Simulation summary

[PET-MAD-S 1.6 (machine-learned potential)] orthorhombic Cu2ZnPbS4 (Ama2) (remark: without LO-TO splitting): ω_max(Γ) = 312 cm⁻¹
[SevenNet-0 (machine-learned potential)] Al2SSe2 (I41md) (remark: without LO-TO splitting): ω_max(Γ) = 480 cm⁻¹
[MACE-MPA-0 (machine-learned potential)] cubic DyNi2Pb (Fm-3m) (remark: without LO-TO splitting): ω_max(Γ) = 133 cm⁻¹
[GFN1-xTB (tight binding)] orthorhombic InB3N3P (Amm2) (remark: without LO-TO splitting): ω_max(Γ) = 1461 cm⁻¹
[PET-OMat-S (machine-learned potential)] La2Ru2PbSi (P4mm) (remark: without LO-TO splitting): ω_max(Γ) = 302 cm⁻¹
[SevenNet-0 (machine-learned potential)] rhombohedral LaSn2TaO6 (R-3) (remark: without LO-TO splitting): ω_max(Γ) = 675 cm⁻¹
[PET-OMAD-S+D3(BJ) (machine-learned potential)] CaAgAuGeS4 (C2) (remark: without LO-TO splitting): ω_max(Γ) = 402 cm⁻¹
[MACE-MPA-0 (machine-learned potential)] PbHg4SSe4 (R3m) (remark: without LO-TO splitting): ω_max(Γ) = 171 cm⁻¹
[r2SCAN meta-GGA] orthorhombic Cd4MgS4Te (Imm2) (remark: without LO-TO splitting): ω_max(Γ) = 338 cm⁻¹
[PET-OMAD-S (machine-learned potential)] rhombohedral GaAl4AsSb4 (R3m) (remark: without LO-TO splitting): ω_max(Γ) = 347 cm⁻¹
[GGA-PBEsol] Nb2V2C3 (C2/m) (remark: without LO-TO splitting): ω_max(Γ) = 721 cm⁻¹
[r2SCAN meta-GGA] tetragonal USbTe (I4/mmm) (remark: doubtful; without LO-TO splitting): ω_max(Γ) = 130 cm⁻¹